Q: What does r2SCAN give for Ta2NbRu in P4/mmm?
A: The shortest Ta–Nb distance is 2.79 Å and the shortest Ta–Ru distance is 2.79 Å.